Calculated properties

SrCaC4N4S4 (#5) by DFT (PBEsol) (remark: doubtful) -> harmonic mean of the directional hole effective masses 1.374 mₑ
MgCdZn3Se5 (magnesium cadmium zinc selenide) (#160) by DFT-LDA -> harmonic mean of the directional hole effective masses 0.288 mₑ
Al3NP2 (#44) by HLE17 -> harmonic mean of the directional hole effective masses 0.594 mₑ
strontium zinc oxide (#166) by vdW-DF -> harmonic mean of the directional hole effective masses 1.447 mₑ, single-crystal elastic constant C11 73.45 GPa, single-crystal elastic constant C12 30.76 GPa, single-crystal elastic constant C13 45.70 GPa, single-crystal elastic constant C33 185.8 GPa
MgCdGe2P4 (#82) by DFT-LDA -> harmonic mean of the directional hole effective masses 0.248 mₑ
Na2CuSbS4 (#121) by r2SCAN meta-GGA (remark: doubtful) -> harmonic mean of the directional hole effective masses 0.963 mₑ
Ba2SbAsO7 (#74) by r2SCAN+D3(BJ) -> harmonic mean of the directional hole effective masses 1.439 mₑ
K4Cu4SeS3 (#44) by r2SCAN meta-GGA -> harmonic mean of the directional hole effective masses 0.310 mₑ, ω_max(Γ) of the simulation cell 313.2 cm^-1, mixing enthalpy with respect to P63/mmc KCuSe and P63/mmc KCuS 4.213 meV atom⁻¹
Cu2Al2SeSTe2 (#5) by r2SCAN meta-GGA -> harmonic mean of the directional hole effective masses 0.400 mₑ
Au2Ga2Se3S (#6) by rVV10 -> harmonic mean of the directional hole effective masses 0.442 mₑ, isotropic shear modulus μ (Hill approximation) 16.05 GPa, E_Hill 40.34 GPa, ν (Hill average) 0.257
NaAuPbTe2 (sodium gold lead telluride) (#13) by DFT (PBEsol) -> harmonic mean of the directional hole effective masses 0.424 mₑ, isotropic shear modulus μ (Hill approximation) 9.54 GPa, E_Hill 25.59 GPa, ν (Hill average) 0.342, longitudinal sound velocity v_l (polycrystalline) 2.334 km s⁻¹, shear sound speed (polycrystalline) 1.145 km s⁻¹
K3CdH5 (potassium cadmium hydride) (#140) by DFT (PBEsol) -> harmonic mean of the directional hole effective masses 2.046 mₑ, isotropic shear modulus μ (Hill approximation) 12.02 GPa, E_Hill 29.17 GPa, single-crystal elastic constant C11 27.58 GPa, single-crystal elastic constant C12 8.11 GPa
magnesium cyanamide (#166), at 16 GPa by DFT-LDA -> harmonic mean of the directional hole effective masses 1.142 mₑ
NaCuS (sodium copper sulfide) (#194) by DFT-LDA -> harmonic mean of the directional hole effective masses 0.201 mₑ, isotropic shear modulus μ (Hill approximation) 30.08 GPa, E_Hill 76.94 GPa, single-crystal elastic constant C11 166.1 GPa, single-crystal elastic constant C12 80.00 GPa
SrCaS2 (strontium calcium sulfide) (#166) by DFT-LDA -> harmonic mean of the directional hole effective masses 0.485 mₑ
BaMgTe2 (Cmcm) by DFT-LDA -> harmonic mean of the directional hole effective masses 0.404 mₑ